DFT results

According to PBEsol ΔSCF on r²SCAN+rVV10 geometries, a Si atom (in C6H15O3Si; bonded to H and 3 O) of reacted Si(OEt)4 (split into C6H15O3Si (on Si) and C2H5O (on Si)) on unpassivated silicon (100) in the p(2×2) tilted-dimer structure (0.85 nm⁻² coverage) (remark: its lab check passed, but had no case like this; other products may be lower) has a core-level Si 2p3/2 binding energy (from the vacuum level of the adsorbate-free surface, calibrated to one measured line) of 107.91 eV and a core-level Si 2p3/2 binding-energy shift (relative to the substrate's own line) of 3.57 eV.